{"compound": "TiAl3(101) contact to SrGa4O7(100)", "method": "r²SCAN+rVV10 with HSE06 band edges", "remark": "this method failed a lab check: a barrier's change between two metals on one substrate", "n-SBH [eV]": 0.735, "p-SBH [eV]": 3.64}
{"compound": "Te(10-10) covered by InP(100)", "method": "r²SCAN+rVV10", "ideal work of separation [J m-2]": 1.18, "closest atomic contact across the interface [angstrom]": 2.49, "interface dipole potential [eV]": 0.581}
{"compound": "Fm-3m Mg2Sn(111) on I4/mmm Ba2ZnN2(001)", "method": "r²SCAN+rVV10 with HSE06 band edges", "VBO (film relative to the substrate) [eV]": 0.799, "CBO (film relative to the substrate) [eV]": -0.344}
{"compound": "vertical PtSeTe/PtTeS heterostructure of monolayers", "method": "r²SCAN+rVV10", "remark": "unreliable, as it has next to no gap", "binding energy between the layers [meV/Å²]": 16.2, "interlayer spacing [angstrom]": 3.41, "interface dipole energy [eV]": -0.560}
{"compound": "Ga2AsP(001) contacted by PtGa2", "method": "r²SCAN with HSE06 band edges", "remark": "this method failed a lab check: a barrier's change between two contacts on one III–V crystal; this method failed a lab check: a barrier's change between two nitrides or other such compounds on Si or Ge", "n-SBH [eV]": 1.20, "p-SBH [eV]": 0.604}
{"compound": "P63/mmc YSF(10-10) on R3m BaTiO3(11-20)", "method": "r²SCAN+rVV10 with HSE06 band edges", "VBO (film relative to the substrate) [eV]": 1.63, "CBO (film relative to the substrate) [eV]": 1.50}
{"compound": "MgAl2O4(110) covered by YGa2(10-11)", "method": "r²SCAN+rVV10", "closest atomic contact across the interface [angstrom]": 2.06, "interface dipole potential [eV]": 0.263}
{"compound": "SnO2(110) covered by AlGaN2(010) [wurtzite (10-10)]", "method": "r²SCAN+rVV10", "ideal work of separation [J m-2]": 1.41, "closest atomic contact across the interface [angstrom]": 1.83, "interface dipole potential [eV]": -1.06}
{"compound": "P-31m InSiTe3(0001) on P63mc CdS(10-10)", "method": "r²SCAN+rVV10 with HSE06 band edges", "VBO (film relative to the substrate) [eV]": 0.507, "CBO (film relative to the substrate) [eV]": -0.811}
{"compound": "BaB2Se6(001) covered by SiTe2(10-10)", "method": "r²SCAN+rVV10", "closest atomic contact across the interface [angstrom]": 3.49, "interface dipole potential [eV]": -0.197}
{"compound": "I-42d CuGaS2(110) on Fd-3m MgSc2S4(110)", "method": "r²SCAN+rVV10", "ideal work of separation [J m-2]": 0.676, "closest atomic contact across the interface [angstrom]": 2.24, "interface dipole potential [eV]": 0.391}
{"compound": "ScPdSb(100) covered by NiB(010)", "method": "r²SCAN+rVV10", "remark": "this method failed a lab check: work of separation", "ideal work of separation [J m-2]": 2.04}